Computed values

Ga2O3 (gallia) [C2/m], β-gallia-type structure, axes b < c < a, β = 104°, in hydrostatic tension by r2SCAN (remark: past the first instability in r2SCAN) -> shortest Ga-O distance (among the unstrained crystal's neighbours, at the highest stress) 1.88 Å, longest Ga-O distance (among the unstrained crystal's neighbours, at the highest stress) 2.21 Å
gaseous Ga(OAc)2, name: bis(acetato)gallium by ωB97X-D3(BJ) -> shortest Ga-O distance (center to ligand) 1.986 Å, longest Ga-O distance (center to ligand) 2.120 Å, smallest O-Ga-O angle 64 degrees, largest O-Ga-O angle 148 degrees
gaseous GaO(OH), name: hydroxooxogallium by ωB97X-D3(BJ) -> shortest Ga-O distance (center to ligand) 1.642 Å, longest Ga-O distance (center to ligand) 1.746 Å, O-Ga-O angle 177 degrees
gaseous Ga(O2CH)2⁻, singlet, rearranged, anion of: bis(formato)gallium by ωB97X-D3(BJ) -> shortest Ga-O distance 2.074 Å
gaseous Ga(mmp)3, mmp: 1-methoxy-2-methyl-2-propoxo by PBE0-D3(BJ) -> shortest Ga-O distance (centre to ligand) 1.797 Å, longest Ga-O distance (centre to ligand) 2.960 Å, intrinsic atomic orbital charge on the central Ga 1.10 e, Bader charge on the central Ga 1.98 e